- NaCa4LaN2 (sodium calcium lanthanum nitride) (R-3m): r2SCAN+rVV10 net magnetic moment 0.0 μB/atom
- Y-Pd-In compound YPd2In (P6_3/mmc): DFT (r2SCAN) density 8.56 g/cm³, energy above competing phases -20 meV/atom, cohesive energy 4.56 eV/atom, states at Fermi level 0.58 per eV per atom
- TiBCl (P-3m1): r2SCAN+rVV10 share of sunlight that a flat surface absorbs 56 %, plasmonic quality −ε1/ε2 at 633 nm 0.00, reflectance at 633 nm 32 %, contrast of the reflectance between polarisations at 633 nm 10 points
- La3MgCl3 (lanthanum magnesium chloride) (Pm-3m): r2SCAN+rVV10 formation energy -1.5 eV/atom
- Sc2Se2S (R-3m): r2SCAN+rVV10 formation energy -2.0 eV/atom
- rock-salt SnP (Fm-3m): DFT (r2SCAN) formation energy 0.0 eV/atom
- Ba-Pt-Bi compound Ba2PtBi (Fm-3m): DFT (r2SCAN) formation energy -0.7 eV/atom
- Pb2(BF4)F3 (P31m): hybrid DFT (HSE06) theoretical band gap 4.9 eV
- GaS (gallium sulfide) (Pnnm): hybrid DFT (HSE06) net magnetic moment 0.0 μB/atom
- NaMgVO4 (sodium magnesium vanadium oxide) (Cmcm): DFT (r2SCAN) volume 12 Å³/atom
- Mg-Hg-Pb compound MgHgPb (F-43m): DFT (r2SCAN) formation energy 0.1 eV/atom
- In2GaAlP4 (indium gallium aluminum phosphide) (Pc): DFT (r2SCAN) theoretical least direct gap 1.89 eV